Calculated properties

Task: estimate the r²SCAN+U result for trigonal PuNa2Cs3Cl9 (space group P-3m1).
Answer: saturation magnetization 0.097 T

Task: estimate the r2SCAN meta-GGA result for orthorhombic AlPtRh (space group Pnma).
Answer: saturation magnetization 0.070 T and spin polarization P at the Fermi energy -3 %

Q: What does r2SCAN meta-GGA give for hexagonal InNi5La (space group P63/mmc)?
A: The saturation magnetization is 0.16 T and the spin polarization P at the Fermi energy is -38 %.

Task: estimate the r2SCAN meta-GGA result for orthorhombic Bi2Sc5 (space group Cmcm).
Answer: saturation magnetization 0.046 T and spin polarization P at the Fermi energy 13 %

Task: estimate the r²SCAN+rVV10 result for orthorhombic Ta3MnSe8 (space group Imm2).
Answer: saturation magnetization 0.058 T and spin polarization P at the Fermi energy -20 %

Task: estimate the r²SCAN+rVV10 result for monoclinic U2CrK2Se6 (space group C2/m).
Answer: saturation magnetization 0.28 T

Task: estimate the r2SCAN meta-GGA result for orthorhombic Ta2BaF11 (space group Ibam).
Answer: saturation magnetization 0.049 T and spin polarization P at the Fermi energy 100 %

Task: estimate the r2SCAN meta-GGA result for monoclinic GaCuRbF6 (space group C2).
Answer: saturation magnetization 0.080 T

Q: What does r²SCAN+U give for tetragonal WCs3F6 (space group P4/mnc)?
A: The saturation magnetization is 0.16 T.

Q: What does r2SCAN meta-GGA give for ScPaVO6 (space group C2)?
A: The saturation magnetization is 0.11 T.

Task: estimate the r2SCAN meta-GGA result for hexagonal MnHfSi (space group P-62m).
Answer: saturation magnetization 0.65 T and spin polarization P at the Fermi energy 52 %

Q: What does r²SCAN+rVV10 give for C6H20FeN14O8 (space group P-1)?
A: The saturation magnetization is 0.10 T.

Q: What does r²SCAN+U give for rhombohedral Co2Ti3WP6O24 (space group R3)?
A: The saturation magnetization is 0.052 T.

Q: What does r2SCAN meta-GGA give for Ag2Cl2F (space group Cc)?
A: The saturation magnetization is 0.076 T and the spin polarization P at the Fermi energy is -29 %.

Q: What does r2SCAN meta-GGA give for trigonal Nb2GdK2RbO8 (space group P-3m1)?
A: The saturation magnetization is 0.32 T.

Q: What does r2SCAN meta-GGA give for orthorhombic LaP6N12H4 (space group Aem2)?
A: The saturation magnetization is 0.047 T.